Computed values

r²SCAN with spin–orbit coupling gives holes in BaCuAs in P63/mmc (remark: The undoped crystal's own electrons and holes change the coefficient by 10 μV/K or more up to 10²⁰ per cm³ at 300 K, up to 10²⁰ at 600 K and up to 10²⁰ at 900 K, and the second set's often at heavier doping and lower temperature too. Those values, of which some even have their sign reversed, hang on the overlap, and on giving electrons and holes the same relaxation time. r2SCAN can close a real gap. HSE06 gives these bands a gap of 0.10 eV) a Seebeck coefficient S at T = 900 K and doping concentration 1e+18 cm⁻³ of 9 μV K⁻¹.

HSE06 with spin–orbit coupling predicts that hole-type charge carriers in CsNa3P4O12·4H2O in Imm2 (remark: The holes are so heavy that they may hop rather than move in bands, which the calculation assumes) has a Seebeck coefficient S at T = 900 K and doping concentration 1e+18 cm⁻³ of 812 μV K⁻¹, a Seebeck coefficient S at T = 900 K and doping concentration 1e+19 cm⁻³ of 613 μV K⁻¹, a Seebeck coefficient S at T = 900 K and doping concentration 1e+20 cm⁻³ of 415 μV K⁻¹ and a Seebeck coefficient S at T = 900 K and doping concentration 1e+21 cm⁻³ of 214 μV K⁻¹.

r²SCAN with spin–orbit coupling predicts that hole-type charge carriers in Ge2Sb2Se5 in P-3m1 (remark: The undoped crystal's own electrons and holes change the coefficient by 10 μV/K or more up to 10²⁰ per cm³ at 300 K, up to 10²⁰ at 600 K and up to 10²⁰ at 900 K, and the second set's often at heavier doping and lower temperature too. Those values, of which some even have their sign reversed, hang on the overlap, and on giving electrons and holes the same relaxation time. r2SCAN can close a real gap. HSE06 gives these bands no gap) has a Seebeck coefficient S at T = 900 K and doping concentration 1e+20 cm⁻³ of -7 μV K⁻¹.

HSE06 with spin–orbit coupling predicts that holes in Bi2Ge3Te6 in R3m has a Seebeck coefficient S at T = 900 K and doping concentration 1e+18 cm⁻³ of -22 μV K⁻¹, a Seebeck coefficient S at T = 900 K and doping concentration 1e+19 cm⁻³ of -20 μV K⁻¹ and a Seebeck coefficient S at T = 900 K and doping concentration 1e+20 cm⁻³ of 1 μV K⁻¹.